HSE run on hexagonal La2O3 [P-3m1], Al on La's site, charge -1, spin 1/2, about Cs symmetry, nucleus: Al with 4 O at 1.79 to 1.81 Å, part of the defect, 3.92 Å from the atom with the most spin (remark: the cell is far too small for this state; the isotropic part lacks core polarization) finished: principal ²⁷Al hyperfine value (smallest in size) = 15.8 MHz, principal ²⁷Al hyperfine value (middle in size) = 16.0 MHz, principal ²⁷Al hyperfine value (largest in size) = 17.1 MHz
HSE run on sapphire (Al₂O₃), N interstitial (Nᵢ), charge +1, spin 1, about C1 symmetry, nucleus: Al with 5 O at 1.78 to 2.00 Å and 1 N at 1.90 Å, 1.9 Å from the atom with the most spin (remark: a lower, rearranged state exists; the ground state is unsure; the isotropic part lacks core polarization) finished: principal ²⁷Al hyperfine value (smallest in size) = 18.2 MHz, principal ²⁷Al hyperfine value (middle in size) = 18.5 MHz, principal ²⁷Al hyperfine value (largest in size) = 33.4 MHz
HSE run on wurtzite AlN, Ge substituting for N (Ge_N), charge 0, spin 1/2, about C1 symmetry, nucleus: Al with 3 N at 1.85 to 1.88 Å and 1 Ge at 2.28 Å, 2.28 Å from the atom with the most spin (remark: the isotropic part lacks core polarization) finished: principal ²⁷Al hyperfine value (smallest in size) = 87.7 MHz, principal ²⁷Al hyperfine value (middle in size) = 88.8 MHz, principal ²⁷Al hyperfine value (largest in size) = 143 MHz
HSE run on β-Si3N4 [P63/m], Al on Si's site next to C on N's site, charge +1, spin 1/2, on the N site with 3 Si at a mean 1.73 Å, about C1 symmetry, nucleus: Al with 3 N at 1.78 to 1.79 Å and 1 C at 2.26 Å, part of the defect, 2.26 Å from the atom with the most spin (remark: the isotropic part lacks core polarization) finished: principal ²⁷Al hyperfine value (smallest in size) = -0.78 MHz, principal ²⁷Al hyperfine value (middle in size) = -1.58 MHz, principal ²⁷Al hyperfine value (largest in size) = 28.7 MHz
HSE run on 4H-SiC, vacant C site adjacent to Al substituting for Si (Va_C–Al_Si), 4H polytype, charge 0, spin 1/2, on the hexagonal site of C and the quasi-cubic site of Si, about Cs symmetry, nucleus: Al with 3 C at 1.96 to 1.97 Å, part of the defect, 3.11 Å from the atom with the most spin (remark: the isotropic part lacks core polarization) finished: principal ²⁷Al hyperfine value (smallest in size) = -12.4 MHz, principal ²⁷Al hyperfine value (middle in size) = -14.4 MHz, principal ²⁷Al hyperfine value (largest in size) = -17.2 MHz
HSE run on m-HfO₂, N substituting for O adjacent to Al substituting for Hf (N_O–Al_Hf), charge -1, spin 1/2, on the O site with 3 Hf at a mean 2.08 Å, about C1 symmetry, nucleus: Al with 5 O at 1.85 to 2.12 Å and 1 N at 1.99 Å, part of the defect, 1.99 Å from the atom with the most spin (remark: this charge is never the stable one; the isotropic part lacks core polarization) finished: principal ²⁷Al hyperfine value (smallest in size) = -33.3 MHz, principal ²⁷Al hyperfine value (middle in size) = -34.5 MHz, principal ²⁷Al hyperfine value (largest in size) = -35.6 MHz
HSE run on rutile TiO₂ [P4₂/mnm], vacant O site adjacent to Al substituting for Ti (Va_O–Al_Ti), charge 0, spin 1/2, about C1 symmetry, nucleus: Al with 5 O at 1.76 to 1.95 Å, part of the defect, 2.87 Å from the atom with the most spin (remark: the isotropic part lacks core polarization) finished: principal ²⁷Al hyperfine value (smallest in size) = 21.8 MHz, principal ²⁷Al hyperfine value (middle in size) = 22.1 MHz, principal ²⁷Al hyperfine value (largest in size) = 23.7 MHz
HSE run on α-quartz SiO₂, N substituting for O adjacent to Al substituting for Si (N_O–Al_Si), charge +1, spin 1/2, about C1 symmetry, nucleus: Al with 3 O at 1.66 to 1.95 Å and 1 N at 1.92 Å, part of the defect, 1.92 Å from the atom with the most spin (remark: the isotropic part lacks core polarization) finished: principal ²⁷Al hyperfine value (smallest in size) = -23.9 MHz, principal ²⁷Al hyperfine value (middle in size) = -27.1 MHz, principal ²⁷Al hyperfine value (largest in size) = -28.8 MHz